First-principles data

1. MnTaTi$_2$ (space group P4/mmm, No. 123), Zr atom occupying a Ti lattice site, 1 out of 16: r2SCAN+SOC (remark: doubtful: it includes the strain energy of another functional's geometry) substitution energy 0.64 eV
2. Al$_2$TiSr$_3$O$_9$ (space group P-3m1, No. 164): optB88-vdW density of states within about 0.4 eV of the Fermi level 0.568 states/eV per atom
3. CdSnGe2O6 (space group C2/c), (001) surface, 10.5 Å film: SG4 ionization potential 5.48 eV
4. PtK$_2$Te$_2$ (space group Immm, No. 71): r2SCAN volume 32.7 Å³ per atom
5. orthorhombic NiGe (space group Pnma), (001) surface, 5.7 Å film: LDA density of states within about 0.2 eV of the Fermi level 0.548 states/eV per atom
6. WVNb$_2$C$_3$ (space group R3m, No. 160): r2SCAN lattice constant a 3.089 Å, lattice constant c 29.53 Å, density 9.325 g/cm³, mean distance to the nearest neighbour 2.127 Å, shortest distance between two atoms 2.021 Å
7. Ga$_2$In$_9$Mg (space group P4/mmm, No. 123), neutral vacancy on the In sublattice (site 3 of 4), 24 atoms per supercell: r2SCAN density of states within about 0.4 eV of the Fermi level 0.442 states/eV per atom
8. Na$_2$CN$_2$ (sodium carbodiimide) (space group C2/m, No. 12), (010) surface plane, 4.9 Å thick film: HSE06 surface energy 0.29 J/m²
9. Ag (metallic silver), substitutional In dopant, 1 out of 27: SOGGA (remark: doubtful) density of states within about 0.4 eV of the Fermi level 0.307 states/eV per atom
10. V$_2$HfO$_6$ (space group C2/m, No. 12), (110) surface plane, 9.7 Å thick film: PBEsol surface energy 0.90 J/m²
11. Al$_2$Zn$_{13}$ (space group R-3m, No. 166), neutral H in an interstitial position, 30 atoms per supercell: HISS density of states within about 0.4 eV of the Fermi level 0.206 states/eV per atom
12. Al$_2$Ta$_3$C (space group P4$_1$32, No. 213), Ti atom occupying a Ta lattice site, 1 out of 12: MS-B86bl (remark: doubtful: it includes the strain energy of another functional's geometry) substitution energy -0.44 eV